hydroxylated monoclinic HfO$_{2}$ ($\bar{1}$11) facet with 2.3 terminal OH and 2.3 μ-OH groups per nm², surface Hf atom (bonded to 6 O, and to O of the adsorbate; 1.5 Å below the adsorbate-free surface's top heavy atom; one of 2 alike) beside intact adsorbed Ti(OiPr)4, coverage 0.57 per nm² by PBEsol ΔSCF on r²SCAN+rVV10 geometries (remark: its lab check passed, but had no case like this; less sure for a transition metal in a compound) → core-level Hf 4f7/2 binding-energy shift (relative to the substrate's own line) -0.04 eV